DFT-PBEsol predicts that Pb₃S₂Se (Immm, orthorhombic) has a lowest optical phonon frequency at Γ (imaginary shown as negative) of 35.58 cm^-1.
DFT-PBEsol predicts that GaPtLaAg₂ (I4mm, tetragonal) has a lowest optical phonon frequency at Γ (imaginary shown as negative) of 87.22 cm^-1, a phonon-induced electrical resistivity parallel to the basal plane at room temperature of 21.55 μΩ-cm, a ρc (phonon-limited, 300 K) of 21.93 μΩ-cm, an electron-phonon coupling parameter of 0.279 and an electron mean free path (EMFP) at room temperature of 9.393 nm.